DFT results

## NaCu₇O₄ (C2/m), neutral oxygen vacancy (VO) (3-fold site), periodic cell with 24 atoms
HSE03 results
computed widest DOS gap near the Fermi level EF: 1.885 eV
computed gap between the highest occupied and lowest unoccupied levels: 1.885 eV

## PtPBr (P3m1), neutral platinum antisite on the bromine site (PtBr), periodic cell with 27 atoms
PBE+rVV10L results
average DOS within approximately ±0.4 eV of the Fermi level: 0.184 states/eV per atom

## β-zirconium monosilicide (Cmcm), neutral hydrogen interstitial (Hᵢ), 24-atom simulation cell, Si-rich chemical potentials
GGA-PBEsol results
energy of formation: 0.0 eV

## Mn5Si3-type pentatitanium trisilicide, neutral silicon vacancy (VSi), 32-atom simulation cell, Si-rich chemical potentials
r²SCAN results
energy of formation: 4.1 eV

## Mg₅In(101̄0) surface (P6̄2m), 9.6 Å thick film
GGA-PBEsol results
remark: doubtful
average DOS within approximately ±0.2 eV of the Fermi level: 0.517 states/eV per atom

## BaSrTiO₄ (I4mm)
HSE results
computed minimum direct energy gap: 3.573 eV

## Ge₃Si₃N₈ (P6̄), aluminum substitutional on germanium (AlGe), substitution level 1/6
GGA-PBE results
remark: doubtful: the moment doesn't fit the electron count, so bands are partly filled on this k-mesh
computed widest DOS gap near the Fermi level EF: 2.878 eV
computed gap between the highest occupied and lowest unoccupied levels: 0.000 eV

## Zr2CSn MAX phase (P63/mmc)
r²SCAN results
average DOS within approximately ±0.4 eV of the Fermi level: 0.357 states/eV per atom